Compound  Space group  Case  Theory  Remark  Result
Sr2Pd2Sb  C2/c  -  r²SCAN  -  modulus of rigidity 25 GPa; modulus of elasticity in tension 67 GPa
NbSn  P63/mmc  (10-12) surface  r²SCAN  perhaps lowered by a distortion  surface energy 0.10 J/m^2